| Crystal | Space group | System | Functional | Remark | Result |
|---|---|---|---|---|---|
| layered hexagonal Al0.67Sc0.33N (layers constrained to be planar) co-doped with 4.17% Hf on the cation sublattice and 4.17% C on the anion sublattice | - | stress-free, one quasi-random Al30Sc16Hf2C2N46 cell | GGA-PBEsol | not checked against measurements | lattice constant a 3.453 Å; lattice constant c 4.318 Å |
| HfZrO4 | Pc | Ga on Hf's site next to La on Hf's site, polar orthorhombic phase, Hf and Zr in alternate (001) planes, charge -1, spin 1/2, about C1 symmetry | DD-PBE0 on HSE06 geometries | this charge is never the stable one | net spin on all the Ga atoms -0.01 electrons; net spin on all the Hf atoms -0.01 electrons; net spin on all the La atoms 0.02 electrons; net spin on all the O atoms 1.01 electrons; net spin on all the Zr atoms -0.01 electrons |
| a shorted capacitor of tetragonal (P4mm) PbTiO3 (001) between Au(001) electrodes | - | 16 cation planes thick, ending in TiO2 below and PbO above, fcc Au strained to fit the film, abrupt single-domain model, polarized toward the top interface, reached by spontaneous reversal from the opposite polarity, planes counted from the interface that the polarization points away from | r²SCAN+rVV10 | not checked against measurements; the electrode is strained by up to 5.7% | out-of-plane polar cation-anion offset in cation plane 13 0.28 Å; out-of-plane polar cation-anion offset in cation plane 14 0.37 Å; out-of-plane polar cation-anion offset in cation plane 15 0.28 Å; out-of-plane polar cation-anion offset in cation plane 16 0.40 Å |
| HfO2-on-SiO2 dielectric stack on the (110) surface of silicon | - | Hf atom (bonded to 5 O at 1.98 to 2.15 Å; 2.0 Å from the defect's centre; 0.2 Å into the amorphous SiO2 from the SiO2/HfO2 interface nearest the channel's upper face) at an O vacancy (charge 0; 1.5 Å into the amorphous HfO2 from the SiO2/HfO2 interface nearest the channel's upper face) in a stack | PBEsol ΔSCF on HSE06 geometries | atoms' shifts narrowly missed their lab check; one small model of the interface; a final state kept from drawing electrons into an empty level; the frozen core made Hf's shifts 21% too large in test molecules; includes this model's interface dipole | core-level Hf 4f binding-energy shift (relative to the mean line inside the amorphous HfO2 without the defect) 0.06 eV; initial-state part of the Hf 4f shift (relative to the mean line inside the amorphous HfO2 without the defect) 0.31 eV; final-state (screening) part of the Hf 4f shift (relative to the mean line inside the amorphous HfO2 without the defect) -0.25 eV |
| bare Cu(111) slab | - | Zr atom (bonded to 3 N and 5 C) of intact adsorbed ZrCp(NMe2)3, coverage 0.67 per nm² | RPBE ΔSCF on r²SCAN+rVV10 geometries | its lab check passed, but had no case like this; its calibration, in a metal, may not carry over; less sure for a transition metal in a compound | core-level Zr 3d5/2 binding energy (from the Fermi level, calibrated to one measured line) 180.72 eV |
| the transition state of the gas-phase ligand exchange GeH3CH2CH3 + Zn(C2H5)2 → GeH2(CH2CH3)2 + ZnH(C2H5) | - | singlet path | ωB97X-D3(BJ) | - | magnitude of the imaginary frequency 254 cm-1; Ge-Zn distance (additional bond between the two reactants) 2.57 Å; Ge-Zn Mayer bond order (additional bond between the two reactants) 0.32; total Hirshfeld charge on the first reactant's atoms -0.04 e |
| amorphous oxide with a metal composition of In:Ga:Zn = 2:3:1 | - | In atom (bonded to 5 O; 3.77 Å from the defect) (the higher in coupling of 2 such) at interstitial H (charge -1; as H on metal; nearest metals Ga at 1.6 Å, In at 2.0 Å, Zn at 3.0 Å, Ga at 3.1 Å and In at 3.5 Å) | r²SCAN | such values missed their lab check, which had only other elements; a learned potential made the glass; usually not the lowest form at this charge; includes a lasting rearrangement of the glass | quadrupole coupling C_Q of ¹¹⁵In 181 MHz; field-gradient asymmetry η 0.61 |
| amorphous HfO2 with 6.7 OH groups/nm² | - | surface O atom (bonded to H and Hf, and to B of the adsorbate; donating an H bond to O; 1.2 Å below the adsorbate-free surface's top heavy atom) beside intact adsorbed BMe3, coverage 0.84 per nm² | r²SCAN on r²SCAN+rVV10 geometries | one small patch, and a learned potential made the glass | Bader charge of O (ground state) -1.40 e; Bader charge of O (with the core hole, counting its charge) -0.86 e |
| MoSi2 | I4/mmm | Sc on Mo's site, rich limits set by the pure elements or spontaneous vacancies, ignoring other compounds | optB86b-vdW on r²SCAN geometries | not checked against measurements; may not be converged with the cell's size | solution energy (Mo-rich, Sc from bulk Sc) 1.44 eV; solution energy (Si-rich, Sc from bulk Sc) 0.06 eV |
| beta-Ga2O3 | C2/m | Se on O's site, charge +2, on the O site with 3 Ga at 1.84 to 1.94 Å | r²SCAN | such values missed their lab check | initial-state O 1s binding-energy shift from the perfect crystal (one atom 3.1 Å from the defect's centre, the lower in value of 2 sorts there) 0.71 eV; initial-state O 1s binding-energy shift from the perfect crystal (one atom 3.1 Å from the defect's centre, the higher in value of 2 sorts there) 0.94 eV; initial-state O 1s binding-energy shift from the perfect crystal (one atom 3.2 Å from the defect's centre) 0.80 eV; initial-state O 1s binding-energy shift from the perfect crystal (one atom 4.4 Å from the defect's centre) 1.00 eV |
| activated complex in the gas-phase protolytic reaction between Zn(C2H5)2 and H2O2 that yields Zn(C2H5)(OOH) and C2H6 | - | singlet path | ωB97X-D3(BJ) | - | H-C distance (forming bond) 1.38 Å; H-C Mayer bond order (forming bond) 0.46 |
| clean AlN(10-10) surface | - | ordered monolayer of the phosphonic acid C4H11O3P (R-PO(OH)2 → RPO3H* + H*, R = butyl, H* on a surface anion) | optB88-vdW on rev-vdW-DF2 geometries | not checked against measurements; a small difference, which magnifies errors; at one density or more, protons moved, so the layer isn't quite the equation's product; at one density or more, the molecules pull a cation off the surface, and may etch it | reaction energy per added molecule (on going from 3.24 to 4.32 per nm², negative if favourable) -3.6 eV |
| CH3 on Rh(211) with 9.4 preadsorbed CO per nm² | - | 1.07 nm² cell | rev-vdW-DF2 | the layer rearranges into a higher form than its reference, and a lower one may exist | shortest bond from adsorbate C to surface Rh 2.10 Å; longest C-H bond length within the adsorbate 1.10 Å |
| the aqueous oxidation of the Ga-As bond of Ga(OH)2(H2O)-AsH2 (a cluster model of GaAs) by Br2 | - | 3 further explicit waters, etchant at 1 mol/L, an alternative to the lowest path found, multistep oxidation | r²SCAN-D4/SMD//B3LYP-D4 | this method missed its lab check; rough, as a constrained structure stands in for a saddle; the metal has fewer neighbors than in many solids, so may react far more easily than its film; the metal may hold too few waters; ωB97M-V's barriers on metals are below measured ones | Gibbs energy barrier at 25 °C (largest rise from the reactants or any minimum reached first) 14.2 kJ/mol |
| (101) face of α-cristobalite (SiO2) bearing 4.9 single silanols (≡Si–OH) per square nanometre | - | reaction O-Ta(NMe2)4* + H2 → O-TaH(NMe2)3* + HNMe2 (co-reactant's ligand exchange; following O-H* + Ta(NMe2)5 → O-Ta(NMe2)4* + HNMe2; the grafted Ta is bonded to one O of the surface), 1.63 nm² cell | RPBE//r²SCAN+rVV10 | r2SCAN+rVV10 missed its lab check on barriers | activation barrier (from the adsorbed state) 1.01 eV; transition-state energy (relative to the separated reactants) 1.07 eV; reverse barrier (from the adsorbed products) 0.93 eV; overall barrier (largest rise from any state to a later one, desorption included) 1.07 eV |
| the reaction Mo(CH2CHCH2)Cp(CO)2* + H* → Mo(CH2CHCH2)(CO)2* + CpH* on Mo(111) | - | - | harmonic transition-state theory on RPBE//rev-vdW-DF2 | the path may rise further; the barrier may be far too high, as the path may not begin at the reactant's lowest pose; only an estimate, as no saddle converged | log10 of the forward rate constant in s⁻¹ (200 °C, per site at unit coverages) -4.4; log10 of the forward rate constant in s⁻¹ (300 °C, per site at unit coverages) -1.3; log10 of the forward rate constant in s⁻¹ (400 °C, per site at unit coverages) 0.8; log10 of the backward rate constant in s⁻¹ (300 °C, per site at unit coverages) -3.8 |